First-principles data

N on P's site next to interstitial H in zinc-blende GaP (F-43m) (in its lowest form at each charge) was studied in r2SCAN (remark: not checked against measurements), where its minimum principal component of the elastic dipole tensor for q = 0 (positive = expansive) equals -8.2 eV, its intermediate eigenvalue of the elastic dipole tensor in charge state 0 (positive for lattice expansion) equals -8.2 eV and its largest principal value of the elastic dipole tensor in charge state 0 (positive for lattice expansion) equals 5.9 eV.